Calculated properties

We ran r²SCAN+D3(BJ)+SOC on TaNbW10 [P-1] (remark: doubtful: it includes the strain energy of another functional's geometry) and found that its energy of mixing from TaW5 and NbW5 in the C2/m structure is 0.096 meV/atom.
When NaCaAt3 [No. 194] (at a pressure of 3 GPa) is calculated with r2SCAN, the change in volume is -16.34 %.
When RbKCsTiOF5 [Imm2] is calculated with PBEsol (remark: doubtful), the hole mass (harmonic mean over directions) is 1.550 m_e.
We ran PET-OMat-S (machine-learned potential) on WRu3Al2 [No. 123] (ε_biax = -1% in the (100) plane) (remark: without LO-TO splitting) and found that its top optical phonon is 370 cm-1.
When Sc2Pd2HgAu [No. 38] is calculated with PBEsol, the volume is 17.5 Å³/atom.
We ran r2SCAN on Ti2AuH2 [No. 139] and found that its density is 8.944 g/cm³, its mean distance to the nearest neighbour is 2.092 Å, its lattice constant a is 2.963 Å, its lattice constant c is 12.47 Å and its mean distance from the Au site to its 8 nearest neighbours is 2.842 Å.
When YRuZn2 [No. 139] is calculated with PBEsol, the volume is 16.3 Å³/atom.
We ran HSE06+D3(BJ) on Ta2NbVS8 [No. 25] (remark: doubtful: the cell isn't fully relaxed) and found that its energy of formation is -1.26 eV/atom.
When Sc2LuAlO6 [No. 148] is calculated with PET-OMat-S (machine-learned potential), the lowest optical phonon at the zone centre (negative if imaginary) is 127.4 cm⁻¹, the mean lattice thermal conductivity at 300 K is 7.824 W/(m K), the lattice thermal conductivity across the c axis at 300 K is 8.386 W/(m K), the lattice thermal conductivity along the c axis at 300 K is 6.699 W/(m K) and the mean lattice thermal conductivity at 300 K with a single isotope of each element is 7.826 W/(m K).
When HfSnS4 [No. 156] (uniaxially strained by +4.5% along [1-100]) is calculated with GLLB-SC, the computed smallest direct gap is 2.803 eV.
When Ba2TeBr2 [No. 166] is calculated with PBEsol+D3(BJ), the volume is 38.8 Å³/atom.
We ran PBEsol on HgBe2S2Se [No. 160] and found that its bulk modulus is 72 GPa.